{"formula": "rhombohedral Li2NbBiO6", "sg": "R-3, No. 148", "case": "+1.5% uniaxial strain along [0001]", "xc": "PBEsol", "mean atomic volume [Å^3/atom]": 11.3}
{"formula": "monoclinic ZrHfSi2", "sg": "P2_1/m, No. 11", "xc": "PBEsol", "mean atomic volume [Å^3/atom]": 17.0}